formula & symmetry & case & functional & remark & isotropic ²⁷Al hyperfine coupling a [MHz] & axial ²⁷Al hyperfine coupling b (A∥ = a + 2b) [MHz] \\
\hline
wurtzite AlN & P63mc & Ca on Al's site next to interstitial H, charge +1, spin 1/2, about C1 symmetry, nucleus: Al with 4 N at 1.86 to 1.90 Å, 1.9 Å from the atom with the most spin & PBEsol on HSE06 geometries & the isotropic part lacks core polarization & -19.6 & 0.47 \\
corundum (aluminum oxide) & - & N–Mg complex (N_O–Mg_Al), charge 0, spin 1, about C1 symmetry, nucleus: Al with 5 O at 1.84 to 1.97 Å and 1 N at 1.91 Å, 1.91 Å from the atom with the most spin & HSE & the isotropic part lacks core polarization & -20.0 & 1.39 \\